Calculated properties

r2SCAN+rVV10 run on Li4Re4O7SeF16 (Pma2), ISPIN = 1 finished: ρ = 5.13 g/cm3, cohesive energy = 4.67 eV per atom
DFT-r2SCAN run on α-Ta5Si3 (I4/mcm) finished: ρ = 13.01 g/cm3, E_hull (compound itself excluded from the hull) = 53 meV per atom, cohesive energy = 7.34 eV per atom, DOS at the Fermi level = 0.42 per eV per atom [experiment: density = 13.06 g/cm³ (given as specific gravity)]